When SiGe in Pmma ((010) biaxial strain, ε∥ = +4.5%, ε⊥ = 0) is calculated with GFN1-xTB (tight binding), the energy relative to the unstrained structure is 44.19 meV/atom and the ⟨σ∥⟩ (tension positive) is 5.828 GPa.
We ran GGA-PBEsol on ZnSrO2 in R-3m (-1% (10-10) biaxial strain) and found that its energy relative to the unstrained structure is 1.630 meV/atom and its ⟨σ∥⟩ (tension positive) is -1.420 GPa.
When Mg3BN3 in P4/mmm ((001) biaxial strain, ε∥ = +2%, ε⊥ = 0) is calculated with GGA-PBEsol, the energy relative to the unstrained structure is 7.336 meV/atom and the ⟨σ∥⟩ (tension positive) is 5.342 GPa.
We ran PET-OMAD-S (machine-learned potential) on AlN (-2.25% (11-20) biaxial strain) and found that its energy relative to the unstrained structure is 12.88 meV/atom and its ⟨σ∥⟩ (tension positive) is -8.537 GPa.
When tetragonal NbKO3 (uniaxially strained by -1% along [001]) is calculated with GGA-PBEsol, the energy relative to the unstrained structure is 0.561 meV/atom and the stress along the uniaxial loading direction (positive for tension) is -1.438 GPa.
We ran DFT-LDA on Rb2TeO2F4 in I4/m (uniaxially strained by -2.4% along [001]) and found that its energy relative to the unstrained structure is 1.994 meV/atom and its stress along the uniaxial loading direction (positive for tension) is -0.490 GPa.
When Zn3Al in R-3m (-3% (0001) biaxial strain) is calculated with r2SCAN-L (remark: doubtful: the k-mesh, or the interpolation on it, may be too coarse), the energy relative to the unstrained structure is 2.303 meV/atom and the ⟨σ∥⟩ (tension positive) is -0.243 GPa.
When beta-ZrBaF6 (+1.5% (001) biaxial strain) is calculated with GGA-PBEsol, the energy relative to the unstrained structure is 2.511 meV/atom and the ⟨σ∥⟩ (tension positive) is 1.814 GPa.
We ran GGA-PBEsol on cubic Li3Sb (+1% (001) biaxial strain) and found that its energy relative to the unstrained structure is 0.447 meV/atom and its ⟨σ∥⟩ (tension positive) is 0.455 GPa.
We ran r²SCAN on AlGaSc2N4 in P4/mmm (+1.2% (001) biaxial strain) and found that its energy relative to the unstrained structure is 3.705 meV/atom and its ⟨σ∥⟩ (tension positive) is 4.820 GPa.
When 3R-MoTe2 in R3m (-1.5% biaxial strain in the (0001) plane) is calculated with DFT-LDA, the energy relative to the unstrained structure is 5.675 meV/atom and the ⟨σ∥⟩ (tension positive) is -2.498 GPa.
When IrAgK2Cl6 in P-3m1 (uniaxially strained by +0.5% along [1-100]) is calculated with Hartree-Fock, the energy relative to the unstrained structure is 0.009 meV/atom and the stress along the uniaxial loading direction (positive for tension) is 0.034 GPa.
When stannite-type ZnCu2GeTe4 (uniaxially strained by -1.5% along [110]) is calculated with GGA-PBEsol, the energy relative to the unstrained structure is 1.250 meV/atom and the stress along the uniaxial loading direction (positive for tension) is -0.976 GPa.
When Li2O in P4_2/mnm (+1% (001) biaxial strain) is calculated with WC, the energy relative to the unstrained structure is 0.732 meV/atom and the ⟨σ∥⟩ (tension positive) is 1.280 GPa.
When β-BeO (uniaxially strained by -2% along [110]) is calculated with PET-MAD-S 1.6 (machine-learned potential), the energy relative to the unstrained structure is 3.091 meV/atom and the stress along the uniaxial loading direction (positive for tension) is -6.979 GPa.
When Zn5CdSSe5 in Cm (strained +2.4% in shear between [001] and [010]) is calculated with PET-OMAD-S (machine-learned potential), the energy relative to the unstrained structure is 0.944 meV/atom and the shear stress σs is 0.546 GPa.
When Sn2Rh in I4/mcm (+1% (001) biaxial strain) is calculated with MACE-MPA-0 (machine-learned potential), the energy relative to the unstrained structure is 2.892 meV/atom and the ⟨σ∥⟩ (tension positive) is 2.262 GPa.
When SnHf2S3Se3 in P3m1 (+3% (0001) biaxial strain) is calculated with rVV10, the energy relative to the unstrained structure is 17.59 meV/atom and the ⟨σ∥⟩ (tension positive) is 3.656 GPa.
When NiAs-type TiS (strained +4.5% in shear between [11-20] and [1-100]) is calculated with PET-OMat-S (machine-learned potential), the energy relative to the unstrained structure is 7.308 meV/atom and the shear stress σs is 3.539 GPa.
When PdRb2S2 in Immm (uniaxially strained by +0.5% along [100]) is calculated with GGA-PBEsol, the energy relative to the unstrained structure is 0.182 meV/atom and the stress along the uniaxial loading direction (positive for tension) is 0.456 GPa.
We ran PET-OMat-S (machine-learned potential) on InGaNAs in Pmn2_1 (-2% (001) biaxial strain) and found that its energy relative to the unstrained structure is 5.812 meV/atom and its ⟨σ∥⟩ (tension positive) is -2.416 GPa.
We ran GFN1-xTB (tight binding) on ZnCdGa4O8 in C2/m (+2.4% shear strain between [001] and [010]) and found that its energy relative to the unstrained structure is 0.442 meV/atom and its shear stress σs is 0.514 GPa.
When 10H-SiC in P3m1 (-0.5% (10-10) biaxial strain) is calculated with GGA-PBEsol, the energy relative to the unstrained structure is 0.892 meV/atom and the ⟨σ∥⟩ (tension positive) is -2.786 GPa.
When SnSrO3 in Imma (strained +1.5% in shear between [010] and [100]) is calculated with PET-MAD-S 1.6 (machine-learned potential), the energy relative to the unstrained structure is 0.307 meV/atom and the shear stress σs is 0.635 GPa.
When HgSe in P3_221 (uniaxially strained by -1.5% along [1-100]) is calculated with GGA-PBEsol, the energy relative to the unstrained structure is 0.555 meV/atom and the stress along the uniaxial loading direction (positive for tension) is -0.474 GPa.
When LiCd2GaS4 in I-42m (+1.5% biaxial strain in the (001) plane) is calculated with PET-OMat-S (machine-learned potential), the energy relative to the unstrained structure is 1.573 meV/atom and the ⟨σ∥⟩ (tension positive) is 0.702 GPa.
When PtSn2S3Se3 in P3m1 (uniaxially strained by +1.2% along [0001]) is calculated with rVV10, the energy relative to the unstrained structure is 0.232 meV/atom and the stress along the uniaxial loading direction (positive for tension) is 0.283 GPa.
We ran r²SCAN on WCd2MgO6 in R3 (strained +1.5% in shear between [0001] and [11-20]) and found that its energy relative to the unstrained structure is 0.571 meV/atom and its shear stress σs is 1.057 GPa.
When rhombohedral Sb2Te3 (ε = +1.6% along [1-100], all other strain components zero) is calculated with rVV10, the energy relative to the unstrained structure is 1.885 meV/atom and the stress along the uniaxial loading direction (positive for tension) is 1.090 GPa.
When Be4SO3 in Amm2 (+2% biaxial strain in the (001) plane, other dimensions held) is calculated with GGA-PBEsol, the energy relative to the unstrained structure is 7.939 meV/atom and the ⟨σ∥⟩ (tension positive) is 6.913 GPa.
We ran r²SCAN on GaN ((10-10) biaxial strain, ε∥ = +2%, ε⊥ = 0) and found that its energy relative to the unstrained structure is 12.48 meV/atom and its ⟨σ∥⟩ (tension positive) is 8.700 GPa.
We ran GFN1-xTB (tight binding) on Al2GaAs3 in P3m1 (-2% (10-10) biaxial strain) and found that its energy relative to the unstrained structure is 6.414 meV/atom and its ⟨σ∥⟩ (tension positive) is -2.322 GPa.